crystal, symmetry, theory, bulk modulus B0 [GPa]
Au7Pt2, P-31m, SevenNet-l3i5 (machine-learned potential), 156